Calculated properties

According to rev-vdW-DF2, an ordered monolayer of the alcohol C12H26O (R-OH → RO* + H*, R = dodecyl, H* on a surface anion) on uncovered (110) surface of GeO2 with the rutile structure (molecular coverage 3.74 nm⁻², 2 per periodic cell) (remark: this kind of calculation missed its lab check; sensitive to the slab's thickness; such tilts were far too large; protons moved, so the layer isn't quite the equation's product) has an average tail tilt angle from the surface normal of 48 deg.

At the rev-vdW-DF2 level, an ordered monolayer of the phosphonic acid C11H26NO3P (R-PO(OH)2 → RPO3H* + H*, R = 11-aminoundecyl, H* on a surface anion) on uncovered (110) surface of SnO2 with the rutile structure (molecular coverage 3.11 nm⁻², 2 per periodic cell) (remark: this kind of calculation missed its lab check; sensitive to the slab's thickness; such tilts were far too large; a proton has passed between the heads, so the equation gives their average form) shows an average tail tilt angle from the surface normal of 57 deg.

At the rev-vdW-DF2 level, an ordered monolayer of the phosphonic acid C12H27O3P (R-PO(OH)2 → RPO3H* + H*, R = dodecyl, H* on a surface anion) on bare RuO2(110) (3.4 molecules per nm², 2 per cell) (remark: this kind of calculation missed its lab check; r2SCAN+rVV10's magnetism here may be an artefact; such tilts were far too large; a proton has passed between the heads, so the equation gives their average form; without spin, though the layer may be magnetic) shows an average tail tilt angle from the surface normal of 53 deg.

According to rev-vdW-DF2, an ordered monolayer of the sulfonic acid C18H38O3S (R-SO3H → RSO3* + ½ H2, R = octadecyl) on adsorbate-free Au(111) surface (molecular coverage 3.92 nm⁻², 2 per periodic cell) (remark: this kind of calculation missed its lab check; such tilts were far too large; without the herringbone reconstruction) has an average tail tilt angle from the surface normal of 47 deg.

According to rev-vdW-DF2, an ordered monolayer of the carboxylic acid C13H10O2 (R-COOH → RCOO* + H*, R = biphenyl-4-yl, H* on a surface anion) on uncoated wurtzite-phase ZnO (10-10) (molecular coverage 2.39 nm⁻², 2 per periodic cell) (remark: this kind of calculation missed its lab check; such tilts were far too large) has an average tail tilt angle from the surface normal of 61 deg.

At the rev-vdW-DF2 level, an ordered monolayer of the carboxylic acid C8H8O2 (R-COOH → RCOO* + ½ H2, R = benzyl) on adsorbate-free Ta(110) surface (molecular coverage 4.35 nm⁻², 2 per periodic cell) (remark: this kind of calculation missed its lab check; such tilts were far too large; a carboxylate has bent over, and binds through its carbon too) shows an average tail tilt angle from the surface normal of 33.5 deg.

At the rev-vdW-DF2 level, an ordered monolayer of the phosphonic acid C12H27O3P (R-PO(OH)2 → RPO3H* + ½ H2, R = dodecyl) on bare CoSi2(111), ending in a Si-Co-Si trilayer (molecular coverage 4.1 nm⁻², 2 per periodic cell) (remark: this kind of calculation missed its lab check; such tilts were far too large; a proton has passed between the heads, so the equation gives their average form; includes a rearrangement of the surface) shows an average tail tilt angle from the surface normal of 43.5 deg.

At the rev-vdW-DF2 level, an ordered monolayer of the sulfonic acid C12H26O3S (R-SO3H → RSO3* + H*, R = dodecyl, H* on a surface anion) on uncovered (110) surface of TiO2 with the rutile structure (molecular coverage 5.23 nm⁻², 2 per periodic cell) (remark: this kind of calculation missed its lab check; sensitive to the slab's thickness; such tilts were far too large; not every molecule is bonded to the surface; protons moved, so the layer isn't quite the equation's product) shows an average tail tilt angle from the surface normal of 23.5 deg.

According to rev-vdW-DF2, an ordered monolayer of the carboxylic acid C13H10O2 (R-COOH → RCOO* + ½ H2, R = biphenyl-4-yl) on adsorbate-free Al(111) surface (molecular coverage 4.15 nm⁻², 2 per periodic cell) (remark: this kind of calculation missed its lab check; such tilts were far too large) has an average tail tilt angle from the surface normal of 8.5 deg.

At the rev-vdW-DF2 level, an ordered monolayer of the alkyne C6H10 (R-C≡CH → RCC* + ½ H2, R = butyl) on adsorbate-free Ag(111) surface (molecular coverage 3.97 nm⁻², 2 per periodic cell) (remark: this kind of calculation missed its lab check; such tilts were far too large) shows an average tail tilt angle from the surface normal of 65 deg.